Simulation summary

compound & case & functional & remark & ground-state q_Bader(F) [e] & Bader charge of F with the core hole (hole charge included) [e] & Bader electrons gained by the adsorbate upon core-hole creation (overestimates the charge transfer) \\
\hline
fluorine-terminated m-HfO2(001) with a bridging F density of 7.6 nm⁻² & F atom (bonded to C, and to Hf of the surface) of intact adsorbed CF4, at a coverage of 0.95/nm² & r²SCAN on r²SCAN+rVV10 geometries & one of several forms of this termination; the surface is metastable, as it has a lower form & -0.67 & 0.06 & 0.06 \\